Relaxed structures from a DFT study of Mn on Ge's site at the Lomer edge dislocation in Ge (Fd-3m)

They can include metastable forms and reference structures, such as a clean host or a free molecule. Learned potentials proposed many of the starting structures, and made any amorphous part.

The defect in the dipole's cell (Ge559Mn, charge +1, net moment 4 μB), relaxed in r2SCAN:
560
Lattice="19.962 -20.1924 -2.0262 19.9653 20.1924 1.9898 0 0 16.0607" pbc="T T T"
Ge 20.052 -18.034 -0.016
Ge 18.17 -16.551 -0.018
Ge 22.155 -16.588 -0.02
Ge 20.498 -12.265 -0.019
Ge 24.507 -12.26 -0.021
Ge 16.594 -12.211 -0.015
Ge 12.659 -12.089 -0.012
Ge 10.644 -10.768 -0.008
Ge 14.667 -10.768 -0.014
Ge 18.566 -10.79 -0.017
Ge 22.506 -10.808 -0.02
Ge 26.573 -10.83 -0.021
Ge 8.642 -6.778 -0.006
Ge 12.638 -6.777 -0.011
Ge 16.519 -6.609 -0.015
Ge 20.399 -6.48 -0.021
Ge 24.447 -6.412 -0.012
Ge 28.586 -6.258 -0.008
Ge 32.684 -6.318 -0.038
Ge 10.64 -5.481 -0.008
Ge 6.776 -5.271 -0.005
Ge 14.507 -5.269 -0.011
Ge 18.356 -5.05 -0.017
Ge 22.34 -5.015 -0.017
Ge 34.836 -4.959 -0.028
Ge 26.418 -4.888 0.018
Ge 30.677 -4.762 0.02
Ge 9.391 -1.315 -0.008
Ge 11.883 -1.316 -0.007
Ge 5.637 -0.822 -0.001
Ge 15.634 -0.821 -0.015
Ge 1.61 -0.745 0.001
Ge 19.664 -0.739 -0.019
Ge 23.7 -0.667 -0.02
Ge 37.501 -0.691 -0.032
Ge 27.716 -0.561 0.019
Ge 33.399 -0.567 -0.017
Ge 19.688 -19.443 1.992
Ge 22.34 -15.153 1.988
Ge 18.361 -15.132 1.989
Ge 20.399 -13.695 1.988
Ge 24.428 -13.729 1.986
Ge 16.52 -13.585 1.991
Ge 10.641 -9.43 1.998
Ge 14.664 -9.427 1.993
Ge 18.568 -9.394 1.99
Ge 22.51 -9.352 1.985
Ge 26.581 -9.321 1.985
Ge 30.612 -9.319 1.983
Ge 8.627 -8.109 2.003
Ge 12.659 -8.108 1.997
Ge 16.593 -7.98 1.993
Ge 20.495 -7.908 1.988
Ge 24.51 -7.894 1.986
Ge 28.592 -7.799 1.984
Ge 10.638 -4.179 2
Ge 6.867 -3.909 2.003
Ge 14.409 -3.909 1.997
Ge 18.152 -3.635 1.989
Ge 22.129 -3.579 1.985
Ge 35.01 -3.498 1.979
Ge 26.271 -3.339 1.994
Ge 30.715 -3.185 1.986
Ge 8.867 -2.604 2
Ge 12.41 -2.604 2.001
Ge 5.194 -2.22 2.006
Ge 16.082 -2.216 1.994
Ge 20.029 -2.144 1.991
Ge 24.04 -2.088 1.988
Ge 37.179 -2.114 1.975
Mn 28.41 -1.972 1.988
Ge 33.044 -2.018 1.978
Ge 8.273 1.973 2.004
Ge 13.002 1.973 1.997
Ge 4.108 2.114 2.008
Ge 17.168 2.114 1.993
Ge 21.187 2.162 1.989
Ge 25.134 2.224 1.983
Ge 36.064 2.217 1.975
Ge 28.829 2.598 1.975
Ge 32.372 2.584 1.98
Ge 10.636 3.246 2.001
Ge 6.303 3.501 2.004
Ge 14.972 3.497 1.998
Ge 19.086 3.603 1.996
Ge 23.072 3.646 1.992
Ge 26.827 3.901 1.984
Ge 34.376 3.893 1.977
Ge 30.607 4.168 1.98
Ge 8.621 7.84 2.003
Ge 12.666 7.834 1.999
Ge 16.746 7.92 1.997
Ge 20.752 7.92 1.992
Ge 24.656 7.978 1.986
Ge 28.591 8.103 1.983
Ge 10.645 9.349 2.003
Ge 14.682 9.346 1.998
Ge 18.746 9.371 1.996
Ge 22.684 9.396 1.99
Ge 26.585 9.422 1.987
Ge 24.732 13.578 1.987
Ge 16.839 13.738 1.994
Ge 20.862 13.699 1.992
Ge 22.898 15.134 1.991
Ge 18.926 15.16 1.994
Ge 30.678 -4.766 3.947
Ge 20.053 -18.034 3.999
Ge 18.172 -16.55 3.997
Ge 22.156 -16.587 3.996
Ge 20.498 -12.265 3.995
Ge 24.507 -12.26 3.993
Ge 16.594 -12.212 3.998
Ge 12.659 -12.09 4.001
Ge 10.645 -10.768 4.006
Ge 14.667 -10.769 4.001
Ge 18.566 -10.79 3.997
Ge 22.506 -10.809 3.992
Ge 26.573 -10.83 3.99
Ge 8.642 -6.777 4.01
Ge 12.638 -6.777 4.004
Ge 16.518 -6.61 4.001
Ge 20.397 -6.48 3.994
Ge 24.443 -6.417 3.985
Ge 28.584 -6.26 3.977
Ge 32.684 -6.32 4.002
Ge 10.641 -5.481 4.008
Ge 6.777 -5.27 4.01
Ge 14.507 -5.269 4.005
Ge 18.355 -5.051 3.998
Ge 22.339 -5.015 3.992
Ge 34.836 -4.959 3.985
Ge 26.413 -4.897 3.957
Ge 9.391 -1.315 4.008
Ge 11.883 -1.316 4.009
Ge 5.637 -0.822 4.014
Ge 15.634 -0.821 4.001
Ge 1.61 -0.745 4.017
Ge 19.663 -0.739 3.998
Ge 23.696 -0.671 3.994
Ge 37.501 -0.691 3.982
Ge 27.707 -0.565 3.959
Ge 33.401 -0.569 3.973
Ge 7.863 0.556 4.012
Ge 13.41 0.556 4.005
Ge 3.763 0.696 4.016
Ge 17.512 0.697 4.003
Ge 21.55 0.758 4.001
Ge 35.617 0.818 3.982
Ge 25.572 0.852 4.015
Ge 29.325 1.27 3.968
Ge 31.836 1.28 3.977
Ge 10.64 4.783 4.008
Ge 6.437 4.965 4.011
Ge 14.844 4.96 4.006
Ge 18.905 5.035 4.002
Ge 22.882 5.062 3.998
Ge 26.738 5.266 3.988
Ge 34.475 5.261 3.982
Ge 30.608 5.475 3.983
Ge 8.591 6.319 4.01
Ge 12.69 6.315 4.007
Ge 16.817 6.454 4.006
Ge 20.847 6.494 4.002
Ge 24.728 6.608 3.996
Ge 28.61 6.771 3.99
Ge 32.61 6.77 3.985
Ge 14.687 10.848 4.006
Ge 18.751 10.823 4.004
Ge 22.686 10.791 3.997
Ge 26.585 10.764 3.994
Ge 24.658 12.209 3.996
Ge 16.754 12.275 4.005
Ge 20.76 12.273 4.001
Ge 12.684 12.371 4.007
Ge 19.125 16.593 4.002
Ge 23.091 16.551 3.999
Ge 21.218 18.038 3.998
Ge 19.685 -19.441 6.007
Ge 22.34 -15.152 6.004
Ge 18.362 -15.132 6.004
Ge 20.399 -13.694 6.002
Ge 24.428 -13.728 6
Ge 16.521 -13.585 6.005
Ge 10.64 -9.431 6.013
Ge 14.662 -9.429 6.009
Ge 18.567 -9.396 6.005
Ge 22.509 -9.352 5.997
Ge 26.58 -9.321 5.995
Ge 30.61 -9.32 5.995
Ge 8.627 -8.109 6.018
Ge 12.659 -8.108 6.013
Ge 16.592 -7.982 6.009
Ge 20.494 -7.909 6.002
Ge 24.511 -7.896 5.994
Ge 28.59 -7.795 5.983
Ge 10.638 -4.178 6.015
Ge 6.864 -3.908 6.018
Ge 14.412 -3.908 6.012
Ge 18.161 -3.635 6.004
Ge 22.151 -3.585 6
Ge 26.274 -3.478 5.997
Ge 34.954 -3.493 5.992
Ge 30.614 -3.24 5.971
Ge 8.865 -2.604 6.015
Ge 12.411 -2.604 6.017
Ge 5.189 -2.22 6.022
Ge 16.088 -2.217 6.01
Ge 20.042 -2.147 6.006
Ge 24.07 -2.096 5.998
Ge 37.15 -2.108 5.99
Ge 32.98 -1.97 5.989
Ge 28.232 -1.936 5.981
Ge 8.273 1.973 6.019
Ge 13.002 1.972 6.013
Ge 4.108 2.114 6.023
Ge 17.168 2.113 6.01
Ge 21.187 2.162 6.007
Ge 25.125 2.24 6.014
Ge 36.065 2.218 5.988
Ge 28.829 2.588 5.985
Ge 32.376 2.584 5.979
Ge 10.636 3.246 6.016
Ge 6.303 3.501 6.019
Ge 14.973 3.497 6.014
Ge 19.085 3.603 6.012
Ge 23.064 3.655 6.014
Ge 26.833 3.901 5.995
Ge 34.379 3.896 5.986
Ge 30.605 4.163 5.982
Ge 8.621 7.84 6.017
Ge 12.667 7.834 6.015
Ge 16.746 7.92 6.013
Ge 20.752 7.92 6.008
Ge 24.655 7.98 6.001
Ge 28.591 8.103 5.996
Ge 10.646 9.349 6.015
Ge 14.682 9.347 6.015
Ge 18.746 9.372 6.012
Ge 22.683 9.398 6.006
Ge 26.586 9.423 6.003
Ge 24.732 13.579 6.003
Ge 16.839 13.739 6.016
Ge 20.862 13.699 6.01
Ge 22.899 15.134 6.006
Ge 18.926 15.16 6.009
Ge 20.052 -18.033 8.015
Ge 22.155 -16.586 8.011
Ge 18.173 -16.548 8.013
Ge 20.497 -12.265 8.01
Ge 24.507 -12.259 8.007
Ge 16.593 -12.214 8.014
Ge 12.655 -12.096 8.018
Ge 10.645 -10.769 8.021
Ge 14.665 -10.773 8.016
Ge 18.565 -10.791 8.013
Ge 22.505 -10.809 8.007
Ge 26.573 -10.829 8.004
Ge 8.641 -6.777 8.025
Ge 12.637 -6.777 8.019
Ge 16.517 -6.61 8.015
Ge 20.396 -6.482 8.009
Ge 24.431 -6.438 8.007
Ge 28.562 -6.292 8.004
Ge 32.661 -6.303 8.001
Ge 10.639 -5.48 8.023
Ge 6.774 -5.27 8.026
Ge 14.506 -5.269 8.02
Ge 18.355 -5.052 8.013
Ge 22.337 -5.021 8.008
Ge 34.818 -4.953 8
Ge 26.402 -4.941 8.005
Ge 30.611 -4.76 7.994
Ge 9.391 -1.315 8.023
Ge 11.883 -1.316 8.024
Ge 5.635 -0.822 8.03
Ge 15.638 -0.821 8.016
Ge 1.607 -0.745 8.032
Ge 19.673 -0.742 8.013
Ge 23.717 -0.686 8.008
Ge 37.496 -0.69 7.997
Ge 33.392 -0.555 7.997
Ge 27.823 -0.546 8.009
Ge 7.862 0.556 8.027
Ge 13.412 0.556 8.021
Ge 3.761 0.696 8.031
Ge 17.517 0.695 8.018
Ge 21.563 0.753 8.014
Ge 25.596 0.832 8.009
Ge 35.618 0.824 7.997
Ge 29.363 1.313 8
Ge 31.857 1.312 8
Ge 10.639 4.783 8.024
Ge 6.437 4.965 8.026
Ge 14.844 4.96 8.021
Ge 18.905 5.035 8.018
Ge 22.879 5.067 8.018
Ge 26.741 5.267 8.003
Ge 34.475 5.261 7.995
Ge 30.607 5.468 7.995
Ge 8.591 6.319 8.024
Ge 12.689 6.315 8.023
Ge 16.817 6.455 8.022
Ge 20.844 6.497 8.02
Ge 24.729 6.608 8.009
Ge 28.613 6.77 8.003
Ge 32.608 6.766 7.996
Ge 14.689 10.844 8.027
Ge 18.751 10.823 8.02
Ge 22.686 10.791 8.013
Ge 26.585 10.764 8.009
Ge 24.659 12.208 8.011
Ge 16.754 12.273 8.021
Ge 20.76 12.272 8.016
Ge 12.686 12.361 8.026
Ge 19.103 16.595 8.017
Ge 23.083 16.551 8.015
Ge 21.206 18.039 8.014
Ge 19.685 -19.441 10.022
Ge 22.34 -15.151 10.019
Ge 18.361 -15.131 10.021
Ge 20.399 -13.692 10.02
Ge 24.428 -13.726 10.017
Ge 16.521 -13.583 10.025
Ge 10.64 -9.431 10.029
Ge 14.662 -9.429 10.022
Ge 18.566 -9.396 10.021
Ge 22.505 -9.358 10.016
Ge 26.575 -9.329 10.015
Ge 30.607 -9.323 10.013
Ge 8.626 -8.11 10.032
Ge 12.658 -8.109 10.027
Ge 16.592 -7.982 10.023
Ge 20.493 -7.911 10.018
Ge 24.504 -7.905 10.017
Ge 28.585 -7.809 10.015
Ge 10.638 -4.178 10.03
Ge 6.864 -3.908 10.033
Ge 14.413 -3.908 10.027
Ge 18.164 -3.635 10.018
Ge 22.153 -3.589 10.016
Ge 26.272 -3.483 10.015
Ge 34.951 -3.492 10.01
Ge 30.614 -3.237 10.013
Ge 8.865 -2.604 10.03
Ge 12.411 -2.604 10.032
Ge 5.188 -2.22 10.037
Ge 16.089 -2.217 10.025
Ge 20.046 -2.148 10.022
Ge 24.072 -2.099 10.019
Ge 37.147 -2.107 10.005
Ge 28.245 -1.961 10.014
Ge 32.98 -1.965 10.009
Ge 8.272 1.973 10.034
Ge 13.003 1.972 10.028
Ge 4.108 2.115 10.038
Ge 17.171 2.113 10.024
Ge 21.193 2.158 10.02
Ge 25.146 2.227 10.015
Ge 36.066 2.221 10.005
Ge 28.836 2.607 10.006
Ge 32.384 2.599 10.01
Ge 10.636 3.246 10.031
Ge 6.303 3.502 10.034
Ge 14.974 3.497 10.029
Ge 19.09 3.6 10.026
Ge 23.075 3.645 10.022
Ge 26.834 3.907 10.014
Ge 34.386 3.905 10.007
Ge 30.613 4.176 10.01
Ge 8.62 7.84 10.032
Ge 12.665 7.835 10.03
Ge 16.746 7.919 10.03
Ge 20.75 7.924 10.024
Ge 24.658 7.979 10.017
Ge 28.593 8.1 10.013
Ge 10.643 9.349 10.029
Ge 14.682 9.344 10.032
Ge 18.744 9.373 10.027
Ge 22.684 9.396 10.02
Ge 26.588 9.421 10.017
Ge 24.729 13.58 10.018
Ge 16.827 13.742 10.028
Ge 20.856 13.701 10.024
Ge 22.894 15.134 10.022
Ge 18.917 15.161 10.024
Ge 20.052 -18.034 12.03
Ge 22.155 -16.586 12.026
Ge 18.171 -16.55 12.028
Ge 20.498 -12.265 12.029
Ge 24.507 -12.259 12.026
Ge 16.594 -12.212 12.032
Ge 12.659 -12.089 12.035
Ge 10.645 -10.768 12.037
Ge 14.667 -10.768 12.032
Ge 18.566 -10.79 12.029
Ge 22.506 -10.808 12.028
Ge 26.573 -10.829 12.027
Ge 8.641 -6.778 12.04
Ge 12.637 -6.777 12.034
Ge 16.517 -6.61 12.029
Ge 20.397 -6.482 12.025
Ge 24.433 -6.436 12.024
Ge 28.562 -6.291 12.026
Ge 32.66 -6.302 12.022
Ge 10.639 -5.481 12.038
Ge 6.774 -5.271 12.04
Ge 14.506 -5.269 12.035
Ge 18.355 -5.053 12.028
Ge 22.338 -5.021 12.027
Ge 34.818 -4.952 12.019
Ge 26.403 -4.939 12.029
Ge 30.611 -4.759 12.032
Ge 9.391 -1.315 12.038
Ge 11.884 -1.316 12.039
Ge 5.636 -0.822 12.045
Ge 15.638 -0.821 12.031
Ge 1.607 -0.745 12.047
Ge 19.674 -0.741 12.028
Ge 23.718 -0.685 12.026
Ge 37.496 -0.69 12.013
Ge 33.392 -0.555 12.02
Ge 27.823 -0.545 12.017
Ge 7.862 0.556 12.042
Ge 13.412 0.556 12.035
Ge 3.761 0.696 12.046
Ge 17.517 0.695 12.032
Ge 21.563 0.754 12.03
Ge 25.597 0.834 12.024
Ge 35.617 0.825 12.013
Ge 29.362 1.317 12.015
Ge 31.856 1.313 12.02
Ge 10.639 4.783 12.039
Ge 6.436 4.965 12.042
Ge 14.843 4.96 12.036
Ge 18.906 5.034 12.032
Ge 22.879 5.067 12.022
Ge 26.741 5.267 12.022
Ge 34.476 5.261 12.019
Ge 30.609 5.471 12.023
Ge 8.59 6.32 12.04
Ge 12.688 6.315 12.037
Ge 16.819 6.451 12.035
Ge 20.845 6.496 12.029
Ge 24.73 6.608 12.026
Ge 28.614 6.77 12.023
Ge 32.61 6.769 12.019
Ge 18.747 10.824 12.035
Ge 22.685 10.791 12.027
Ge 26.585 10.763 12.024
Ge 14.68 10.852 12.037
Ge 24.657 12.208 12.025
Ge 16.748 12.276 12.035
Ge 20.757 12.273 12.03
Ge 12.67 12.376 12.038
Ge 19.1 16.594 12.033
Ge 23.081 16.551 12.03
Ge 21.204 18.039 12.029
Ge 19.687 -19.443 14.036
Ge 22.34 -15.152 14.035
Ge 18.361 -15.132 14.037
Ge 20.398 -13.695 14.035
Ge 24.427 -13.729 14.032
Ge 16.52 -13.584 14.039
Ge 10.641 -9.431 14.044
Ge 14.664 -9.426 14.039
Ge 18.568 -9.394 14.037
Ge 22.511 -9.351 14.036
Ge 26.581 -9.32 14.036
Ge 30.61 -9.319 14.031
Ge 8.626 -8.11 14.048
Ge 12.658 -8.108 14.042
Ge 16.593 -7.98 14.039
Ge 20.494 -7.909 14.034
Ge 24.512 -7.892 14.04
Ge 28.59 -7.793 14.046
Ge 10.638 -4.179 14.045
Ge 6.864 -3.909 14.048
Ge 14.412 -3.908 14.041
Ge 18.162 -3.635 14.033
Ge 22.153 -3.584 14.032
Ge 26.279 -3.472 14.034
Ge 34.955 -3.492 14.027
Ge 8.865 -2.604 14.045
Ge 12.411 -2.604 14.047
Ge 16.088 -2.217 14.04
Ge 20.043 -2.147 14.037
Ge 24.072 -2.094 14.04
Ge 37.15 -2.108 14.02
Ge 32.979 -1.97 14.028
Ge 28.235 -1.926 14.049
Ge 8.272 1.973 14.049
Ge 13.001 1.972 14.042
Ge 17.168 2.114 14.038
Ge 21.187 2.163 14.034
Ge 25.127 2.242 14.017
Ge 36.064 2.218 14.023
Ge 28.833 2.596 14.026
Ge 32.377 2.584 14.041
Ge 10.635 3.246 14.046
Ge 6.302 3.502 14.049
Ge 14.972 3.497 14.043
Ge 19.086 3.602 14.04
Ge 23.066 3.655 14.029
Ge 26.834 3.903 14.032
Ge 34.378 3.897 14.027
Ge 30.61 4.168 14.035
Ge 8.62 7.84 14.049
Ge 12.665 7.835 14.045
Ge 16.746 7.918 14.04
Ge 20.753 7.919 14.037
Ge 24.656 7.979 14.032
Ge 28.592 8.102 14.03
Ge 10.642 9.35 14.049
Ge 14.682 9.344 14.041
Ge 18.746 9.37 14.04
Ge 22.683 9.396 14.034
Ge 26.586 9.422 14.032
Ge 24.729 13.579 14.033
Ge 16.827 13.742 14.043
Ge 20.856 13.7 14.039
Ge 22.894 15.133 14.036
Ge 18.917 15.161 14.04
Ge 30.614 -3.237 14.054
Ge 5.189 -2.22 14.052
Ge 4.108 2.115 14.053
Ge 17.512 0.697 16.047
Ge 21.551 0.757 16.042
Ge 35.616 0.818 16.028
Ge 25.581 0.853 16.016
Ge 29.323 1.279 16.037
Ge 31.833 1.282 16.042
Ge 18.904 5.035 16.047
Ge 22.882 5.061 16.043
Ge 26.738 5.265 16.038
Ge 34.474 5.261 16.034
Ge 30.609 5.476 16.037
Ge 16.817 6.454 16.05
Ge 20.847 6.493 16.047
Ge 24.728 6.608 16.04
Ge 28.61 6.77 16.038
Ge 32.61 6.771 16.032
Ge 14.689 10.844 16.046
Ge 18.751 10.821 16.047
Ge 22.686 10.79 16.042
Ge 26.585 10.763 16.039
Ge 24.658 12.208 16.04
Ge 16.754 12.272 16.048
Ge 20.76 12.272 16.045
Ge 12.685 12.363 16.05
Ge 19.104 16.594 16.048
Ge 23.083 16.551 16.045
Ge 21.206 18.039 16.044
Ge 7.863 0.556 16.057
Ge 13.41 0.556 16.05
Ge 3.762 0.696 16.06
Ge 10.639 4.783 16.054
Ge 6.437 4.965 16.057
Ge 14.844 4.96 16.051
Ge 8.591 6.319 16.056
Ge 12.689 6.315 16.053
